Simulation summary

DD-PBE0 on HSE06 geometries predicts that an osmium-on-germanium substitution in rutile GeO2 (P4_2/mnm) (charge 0, spin 1, about D2h symmetry, nucleus: Ge with 6 O at 1.86 to 1.93 Å, 2.93 Å from the atom with the most spin, mean of 2 alike) has an e²qQ/h of ⁷³Ge of -25.0 MHz and a spin density integrated over the atom's Voronoi cell of -0.002 electrons.
r2SCAN on HSE06 geometries predicts that a germanium-on-aluminum substitution paired with a zinc-on-aluminum substitution in sapphire (Al2O3) (charge -1, spin 1/2, about C3 symmetry, nucleus: Ge with 6 O at 1.99 to 2.07 Å, part of the defect and with the most spin) (remark: this charge is never the stable one) has an e²qQ/h of ⁷³Ge of 11.6 MHz and a spin density integrated over the atom's Voronoi cell of 0.408 electrons.